{"compound": "cubic aluminium (Al)", "space_group": "#225", "system": "randomly distributed O interstitials, 5.8 per 100 lattice sites", "method": "PBEsol", "typical O–O NN distance [Å]": 4.61, "typical distance d(O–Al) to the closest Al atom [Å]": 1.88, "typical Al–Al NN distance [Å]": 2.79}
{"compound": "bare Pd(111) surface", "system": "surface Pd atom (bonded to 12 Pd; 2.2 Å below the surface's top heavy atom; one of 16 alike)", "method": "r²SCAN on r²SCAN+rVV10 geometries", "ground-state q_Bader(Pd) [e]": 0.03, "Pd Bader charge (core-hole state, incl. hole charge) [e]": 0.19}
{"compound": "Si27C18O45H54 model of porous organosilicate glass (SiCOH) with two methyls for every three silicon atoms", "system": "reaction Si-O + HF → Si-F + H-O of one molecule with one Si-O bond, at one 1.63 Å bond picked for a low product, with the attacked Si bonded to 3 O and 1 C, and the leaving O to 2 Si at an angle of 138° to the bond, in the product", "method": "r²SCAN+rVV10", "remark": "the glass is a bond-switching model", "distance of the departing oxygen atom from the attacked silicon atom [Å]": 3.73, "distance of the molecule's fluorine atom from the attacked silicon atom [Å]": 1.61, "distance between the attacking molecule's fluorine and the transferring hydrogen [Å]": 1.88, "distance between the leaving O and the transferred H [Å]": 0.97}
{"compound": "ion-pair production in the gas phase (e + GeH3I → GeH2I⁺ + H⁻ + e)", "method": "CCSD(T)//ωB97X-D3(BJ)", "remark": "not checked against measurements", "0 K thermochemical threshold energy [eV]": 10.41}
{"compound": "beta-trisilicon tetranitride", "space_group": "#176", "system": "Ta_Si defect, charge +1, no free-carrier scattering, 1e20 defects/cm³, averaged over directions", "method": "PBEsol (partly with r²SCAN force constants) + T-matrix and Boltzmann transport", "remark": "the same calculation in r2SCAN missed its lab check on dopants that give free carriers; the defect's scattering is probably a little low; this method makes the pure crystal's conductivity far too high", "kL (T = 200 K) [W/m-K]": 62.0, "kL (T = 400 K) [W/m-K]": 42.7, "kL (T = 600 K) [W/m-K]": 32.4}
{"compound": "Al(C2H5)2(2,4-pentanedionate) on NiAl(110) with Al/Ni termination", "system": "acac: acetylacetonate", "method": "rev-vdW-DF2", "remark": "this method missed its lab check on binding energies", "adsorption Gibbs free energy ΔG_ads(T, p) at T = 200 °C and p = 10 Pa, harmonic approximation [eV]": 0.55, "adsorption Gibbs free energy ΔG_ads(T, p) at T = 300 °C and p = 10 Pa, harmonic approximation [eV]": 0.89, "adsorption Gibbs free energy ΔG_ads(T, p) at T = 400 °C and p = 10 Pa, harmonic approximation [eV]": 1.23}
{"compound": "gaseous Ru(MeCp)", "system": "name: (methylcyclopentadienyl)ruthenium", "method": "PBE0-D3(BJ)//ωB97X-D3(BJ)", "IE_v [eV]": 5.60}
{"compound": "4H-carborundum", "system": "N_C-H_i associate, 4H polytype, charge 0, Cs symmetry, atom: the defect's N, with 4 Si and 1 H as neighbours", "method": "r2SCAN", "Einstein frequency along the stiffest axis (all other atoms fixed) [cm⁻¹]": 656, "single-atom vibrational frequency along the axis of intermediate stiffness with all other atoms frozen [cm⁻¹]": 651, "single-atom vibrational frequency in the softest direction with all other atoms frozen [cm⁻¹]": 555}
{"compound": "polar Pca2₁ HfO2 containing Ba on 3.12% of cation sites together with compensating O-site vacancies on 1.56% of O sites", "system": "(001) film at -3% biaxial strain, one quasi-random Hf31BaO63 cell", "method": "r²SCAN+rVV10", "cell volume normalized per cation site [Å³]": 32.09, "mean polar off-site displacement of the anion sublattice from fluorite [Å]": 0.313, "half the trace of the in-plane stress tensor (tensile positive) [GPa]": -15.1}
{"compound": "Si3Ge (P-4m2) with Sn on 4.17% of the Si sites (1.5×10²¹ cm⁻³)", "system": "ordered alloy, periodic array of neutral dopants, site beside 2 Si and 2 Ge, at the undoped r2SCAN lattice, site symmetry mm2, no spin-orbit coupling", "method": "r2SCAN", "remark": "not checked against measurements; another form is close in energy, and other methods may prefer it", "CB velocity ratio (doped/undoped, corrected for zone folding, at the EF expected for 1 e⁻ per dopant)": 1, "conduction-band spectral weight after unfolding, at the energy one electron per impurity atom would reach [%]": 97, "relative Sn weight in conduction-band states at the one-electron-per-dopant filling level [%]": 4.0, "contribution of the replaced host atom to the conduction band before doping, at the Fermi level for one electron per dopant [%]": 3.0}
{"compound": "surface dissociation step C2H6* + * → C2H5* + H* on Co/Si-terminated CoSi2(110)", "method": "rev-vdW-DF2", "remark": "this method missed its lab check", "energy barrier for the surface reaction from the adsorbed initial state [eV]": 0.94, "Ea,app (from the gas-phase reactant) [eV]": 0.68}
{"compound": "amorphous In-Ga-Zn oxide (In:Ga:Zn = 1:1:2)", "system": "O atom (bonded to 2 Ga and 1 Zn; 3.85 Å from the defect) at an O vacancy holding one H (charge -1; as H on metal; the missing O was bonded to 2 In and 2 Zn; nearest metals In at 1.7 Å, Zn at 1.9 Å, Zn at 2.0 Å, Zn at 2.6 Å and Zn at 3.3 Å)", "method": "LAK on r²SCAN geometries", "remark": "such values missed their lab check; a learned potential made the glass; it may ionize in a larger cell; metals trap two of the electrons, and in HSE06 such forms are almost never as stable as charge +1; includes a lasting rearrangement of the glass", "electric quadrupole coupling constant C_Q of the O-17 nucleus [MHz]": -4.08}
{"compound": "reaction Ru(C6H6)* + O* → Ru(cyclo[CCHCHCHCHCH])* + OH* on Ru(0001)", "method": "optB88-vdW//rev-vdW-DF2", "remark": "this method puts whole depositions too far uphill", "ΔE_rxn (species adsorbed separately) [eV]": 0.70}
{"compound": "CeO2", "space_group": "Fm-3m", "system": "fluorite-type structure, in tension along [110], other stresses relaxed", "method": "RPBE", "remark": "past the first instability in r2SCAN", "true stress at 30% elongation [GPa]": 12.1}
{"compound": "the bcc W(110) / 4 atomic planes of hcp Ti(0001) / hcp Ru(0001) junction", "system": "listed from the bottom up, matched at 10:9:12 surface cells, strained by up to 3.8%, each crystal's close-packed rows turned from the last one's by 0° then 29°", "method": "r2SCAN", "remark": "an idealized interface", "vertical distance between the facing atomic planes of Ti and the W below it [Å]": 2.25, "minimum W-Ti distance between the bottom W layer and the Ti layer [Å]": 2.64}
{"compound": "amorphous oxide of In and Ga in the atomic ratio 1:2", "system": "O atom (of a hydroxyl; neighbours In at 2.09 Å (which has 5 O), In at 2.15 Å (6 O); H at 0.977 Å; 0.98 Å from the defect) at an O vacancy holding two H (charge +2; as one H on metal and a hydroxyl; the missing O was bonded to 1 In and 2 Ga; nearest metals Ga at 1.8 Å, In at 2.1 Å, Ga at 2.2 Å, In at 3.3 Å and Ga at 3.6 Å)", "method": "LAK on r²SCAN geometries", "remark": "such values missed their lab check; a learned potential made the glass; the structure isn't a minimum in HSE06; the sign means little, as η is near 1", "electric quadrupole coupling constant C_Q of the O-17 nucleus [MHz]": 5.93, "ηQ": 0.93}